DFT results

Q: What does DFT-r2SCAN give for a (130) slab of orthorhombic yttrium scandium oxide (YSc$_2$O$_4$) (Cmcm)?
A: The surface energy is 1.2 J/m2.

Q: What does DFT-r2SCAN give for the (211) surface of Ca3SbO (Pm-3m)?
A: The surface energy is 0.4 J/m2.

Task: estimate the r²SCAN+rVV10 result for a (01$\bar{1}$2) slab of rhombohedral sodium lead molybdenum sulfide (NaPb$_{12}$MoS$_{14}$) (R$\bar{3}$).
Answer: surface energy 0.5 J/m2

Q: What does DFT-r2SCAN give for a (102) slab of tetragonal Cu-Al compound CuAl$_3$ (P4/mmm)?
A: The surface energy is 1.0 J/m2.

Q: What does r²SCAN+U+rVV10 give for the (101) surface of Ca2Mo3O8 (P-1)?
A: The surface energy is 1.3 J/m2.

Task: estimate the DFT-r2SCAN result for a (11$\bar{2}$9) slab of rhombohedral Y-Os-Ir compound YOsIr (R$\bar{3}$m).
Answer: surface energy 2.3 J/m2

Task: estimate the DFT-r2SCAN result for the (110) surface of BeB10C4 (C2) (remark: may be polar).
Answer: surface energy 2.4 J/m2

Task: estimate the r²SCAN+rVV10 result for a (10$\bar{1}$7) slab of rhombohedral ordered InGeTe$_{0.5}$Se$_{0.5}$ (R3m) (remark: may be polar).
Answer: surface energy 0.7 J/m2

Q: What does DFT-r2SCAN give for a (100) slab of monoclinic indium aluminum chloride (InAl$_2$Cl$_7$) (C2)?
A: The surface energy is 0.1 J/m2.

Task: estimate the DFT-r2SCAN result for a (001) slab of orthorhombic hafnium tungsten nitride (HfW$_2$N$_4$) (Pbcn).
Answer: surface energy 2.8 J/m2

Task: estimate the r²SCAN+rVV10 result for a (112) slab of tetragonal calcium magnesium chloride (CaMgCl$_4$) (I4$_1$/a).
Answer: surface energy 0.4 J/m2

Q: What does r²SCAN+U+rVV10 give for the (001) surface of RbCu3O4 (P4/mmm) (remark: may be polar)?
A: The surface energy is 0.6 J/m2.